Compound	Symmetry	Case	experiment	Functional	Remark	Result
lonsdaleite Ge	-	-	Ge (Fd-3m): shear modulus = 54.8 GPa; Ge (diamond, Fd-3m): Young's modulus = 137.1 GPa (single crystal, in the (111) plane)	Tersoff (force field)	-	Voigt–Reuss–Hill shear modulus 58.08 GPa; Young's modulus (Voigt–Reuss–Hill average) 138.8 GPa; elastic constant C11 156.7 GPa; elastic constant C12 39.42 GPa; elastic constant C13 31.26 GPa; elastic constant C33 164.9 GPa
K2NaFeBr6	Fm-3m, #225	-	-	GGA-PBEsol	not the ground state	Voigt–Reuss–Hill shear modulus 4.92 GPa; Young's modulus (Voigt–Reuss–Hill average) 13.65 GPa; elastic constant C11 37.27 GPa; elastic constant C12 11.30 GPa; elastic constant C44 2.22 GPa; maximum spin magnetic moment on a single atom 3.768 Bohr magnetons
Zn2Hg2SSe3	P3m1	on the lattice of Cd2Hg2SSe3	-	PET-MAD-S 1.6 (machine-learned potential)	-	Voigt–Reuss–Hill shear modulus 20.18 GPa; Young's modulus (Voigt–Reuss–Hill average) 49.79 GPa; elastic constant C11 56.09 GPa; elastic constant C12 19.14 GPa; elastic constant C13 13.71 GPa; elastic constant C33 76.16 GPa
HfMnIrGe	F-43m	-	-	GGA-PBEsol	-	Voigt–Reuss–Hill shear modulus 78.03 GPa; Young's modulus (Voigt–Reuss–Hill average) 209.8 GPa; elastic constant C11 354.4 GPa; elastic constant C12 160.1 GPa; elastic constant C44 67.35 GPa
MgHg4S2Se3	Imm2, #44	-	-	PET-MAD-S 1.6 (machine-learned potential)	-	Voigt–Reuss–Hill shear modulus 14.01 GPa; Young's modulus (Voigt–Reuss–Hill average) 38.37 GPa; Poisson's ratio (Hill) 0.370; isotropic aggregate VP 3.162 km/s; polycrystalline transverse sound velocity 1.436 km/s; elastic-constant Debye temperature TD 159.6 K
Al4BAs5	I-4m2	-	-	PET-OMAD-S (machine-learned potential)	-	Voigt–Reuss–Hill shear modulus 42.32 GPa; Young's modulus (Voigt–Reuss–Hill average) 107.0 GPa; elastic constant C11 137.6 GPa; elastic constant C12 30.36 GPa; elastic constant C13 54.91 GPa; elastic constant C33 127.1 GPa
CaTiH4	R-3m	-	-	MACE-MPA-0 (machine-learned potential)	-	Voigt–Reuss–Hill shear modulus 44.93 GPa; Young's modulus (Voigt–Reuss–Hill average) 110.3 GPa; elastic constant C11 124.3 GPa; elastic constant C12 36.78 GPa; elastic constant C13 35.80 GPa; elastic constant C33 144.3 GPa
Mg4PtRh	Cmmm, #65	-	-	PET-OMat-S (machine-learned potential)	-	Voigt–Reuss–Hill shear modulus 38.42 GPa; Young's modulus (Voigt–Reuss–Hill average) 96.14 GPa; Poisson's ratio (Hill) 0.251; isotropic aggregate VP 4.307 km/s; polycrystalline transverse sound velocity 2.483 km/s; elastic-constant Debye temperature TD 315.8 K
Ti5Ir	Cmmm, #65	-	-	PET-OMAD-S (machine-learned potential)	-	Voigt–Reuss–Hill shear modulus 37.35 GPa; Young's modulus (Voigt–Reuss–Hill average) 102.6 GPa; relative energy vs. the C2/m polymorph 3.94 meV per atom; Poisson's ratio (Hill) 0.373; isotropic aggregate VP 4.882 km/s; polycrystalline transverse sound velocity 2.198 km/s
Al4B2N4AsP	Cm, #8	-	-	PET-OMat-S (machine-learned potential)	-	Voigt–Reuss–Hill shear modulus 93.23 GPa; Young's modulus (Voigt–Reuss–Hill average) 235.1 GPa; Poisson's ratio (Hill) 0.261; Vickers hardness predicted by an empirical model 14.08 GPa; isotropic aggregate VP 9.098 km/s; polycrystalline transverse sound velocity 5.175 km/s
Ba2UAu2S5	C2/m, #12	-	-	GGA-PBEsol	-	Voigt–Reuss–Hill shear modulus 17.91 GPa; Young's modulus (Voigt–Reuss–Hill average) 48.54 GPa; maximum spin magnetic moment on a single atom 1.820 Bohr magnetons; Poisson's ratio (Hill) 0.355; isotropic aggregate VP 3.287 km/s; polycrystalline transverse sound velocity 1.560 km/s
BaSrMg4O6	C2/m, #12	-	-	PET-OMat-S (machine-learned potential)	-	Voigt–Reuss–Hill shear modulus 53.93 GPa; Young's modulus (Voigt–Reuss–Hill average) 139.0 GPa; Poisson's ratio (Hill) 0.288; isotropic aggregate VP 6.318 km/s; polycrystalline transverse sound velocity 3.445 km/s; elastic-constant Debye temperature TD 489.9 K
LiHfRhGe	F-43m	-	-	WC	-	Voigt–Reuss–Hill shear modulus 68.72 GPa; Young's modulus (Voigt–Reuss–Hill average) 179.0 GPa; elastic constant C11 201.6 GPa; elastic constant C12 125.8 GPa; elastic constant C44 102.4 GPa
HfRh2Al5	Cm, #8	-	-	PET-OMAD-S (machine-learned potential)	-	Voigt–Reuss–Hill shear modulus 35.09 GPa; Young's modulus (Voigt–Reuss–Hill average) 96.14 GPa; Poisson's ratio (Hill) 0.370; isotropic aggregate VP 4.940 km/s; polycrystalline transverse sound velocity 2.245 km/s; elastic-constant Debye temperature TD 302.3 K
Ca2Ti2SnO8	C2/m, #12	-	-	GGA-PBEsol	-	Voigt–Reuss–Hill shear modulus 43.32 GPa; Young's modulus (Voigt–Reuss–Hill average) 116.9 GPa; Poisson's ratio (Hill) 0.349; isotropic aggregate VP 6.646 km/s; polycrystalline transverse sound velocity 3.202 km/s
Sc6Ru3Au2	Immm, #71	-	-	PET-OMat-S (machine-learned potential)	-	Voigt–Reuss–Hill shear modulus 36.17 GPa; Young's modulus (Voigt–Reuss–Hill average) 97.65 GPa; Poisson's ratio (Hill) 0.350; isotropic aggregate VP 4.498 km/s; polycrystalline transverse sound velocity 2.161 km/s; elastic-constant Debye temperature TD 271.8 K
Pd3Fe	P6_3/mmc, #194	-	-	EAM (force field)	-	Voigt–Reuss–Hill shear modulus 53.12 GPa; Young's modulus (Voigt–Reuss–Hill average) 145.8 GPa; elastic constant C11 285.2 GPa; elastic constant C12 169.8 GPa; elastic constant C13 132.1 GPa; elastic constant C33 281.3 GPa
SrCF	C2/m, #12	-	-	SevenNet-l3i5 (machine-learned potential)	-	Voigt–Reuss–Hill shear modulus 20.51 GPa; Young's modulus (Voigt–Reuss–Hill average) 53.50 GPa; Poisson's ratio (Hill) 0.304; isotropic aggregate VP 4.528 km/s; polycrystalline transverse sound velocity 2.401 km/s; elastic-constant Debye temperature TD 302.3 K
Ga2B4As3Sb3	P3m1, #156	-	-	PET-OMAD-S+D3(BJ) (machine-learned potential)	-	Voigt–Reuss–Hill shear modulus 56.70 GPa; Young's modulus (Voigt–Reuss–Hill average) 141.6 GPa; elastic constant C11 176.1 GPa; elastic constant C12 54.89 GPa; elastic constant C13 42.88 GPa; elastic constant C33 210.7 GPa
CN	Pnnm, #58	-	-	GGA-PBEsol	-	Voigt–Reuss–Hill shear modulus 336.4 GPa; Young's modulus (Voigt–Reuss–Hill average) 767.3 GPa; Poisson's ratio (Hill) 0.141; isotropic aggregate VP 15.12 km/s; polycrystalline transverse sound velocity 9.777 km/s
Ca2PtNi3	R-3m, #166	-	-	MACE-MPA-0 (machine-learned potential)	-	Voigt–Reuss–Hill shear modulus 47.25 GPa; Young's modulus (Voigt–Reuss–Hill average) 121.5 GPa; elastic constant C11 159.3 GPa; elastic constant C12 59.85 GPa; elastic constant C13 63.83 GPa; elastic constant C33 154.5 GPa
α-CO	P2_13, #198	-	C11 = 2.41 GPa (α, 61 K, ultrasonic), C12 = 1.44 GPa (α, 61 K, ultrasonic)	BEEF-vdW	-	Voigt–Reuss–Hill shear modulus 1.28 GPa; Young's modulus (Voigt–Reuss–Hill average) 3.55 GPa; elastic constant C11 5.68 GPa; elastic constant C12 4.91 GPa; elastic constant C44 2.71 GPa
Ba3SnTe4	Pmm2, #25	-	-	SevenNet-0 (machine-learned potential)	-	Voigt–Reuss–Hill shear modulus 9.77 GPa; Young's modulus (Voigt–Reuss–Hill average) 26.44 GPa; Poisson's ratio (Hill) 0.353; isotropic aggregate VP 2.898 km/s; polycrystalline transverse sound velocity 1.380 km/s; elastic-constant Debye temperature TD 132.8 K
HgZnSSe	P2/m, #10	-	-	PET-OMat-S (machine-learned potential)	-	Voigt–Reuss–Hill shear modulus 26.62 GPa; Young's modulus (Voigt–Reuss–Hill average) 70.00 GPa; Poisson's ratio (Hill) 0.315; isotropic aggregate VP 3.617 km/s; polycrystalline transverse sound velocity 1.881 km/s; elastic-constant Debye temperature TD 227.9 K